Calculated properties

compound	system	method	remark	E$_{t}$ − E$_{v}$ (0/-1), a-Al$_{2}$O$_{3}$ [eV]	conduction band minimum of amorphous Al$_{2}$O$_{3}$ minus the (0/-1) charge transition level [eV]	E$_{t}$ − E$_{v}$ (0/-1), a-SiO$_{2}$ [eV]	conduction band minimum of amorphous SiO$_{2}$ minus the (0/-1) charge transition level [eV]	E$_{t}$ − E$_{v}$ (-1/-2), a-Al$_{2}$O$_{3}$ [eV]	conduction band minimum of amorphous Al$_{2}$O$_{3}$ minus the (-1/-2) charge transition level [eV]
near-interfacial O_i defect in an a-Al$_{2}$O$_{3}$/a-SiO$_{2}$ stack	5.5 Å into the amorphous SiO2 from interface 1, bonded to 2 Si at charge +1, bonded to 2 Si at charge -2	HSE06	one site in one model; a metastable level; includes a wider rearrangement of the stack; the defect moves or rebonds away from this site; not converged with the cell's size; its depth differs with its charge; this method missed its lab check	2.46	2.98	2.98	4.50	0.90	4.54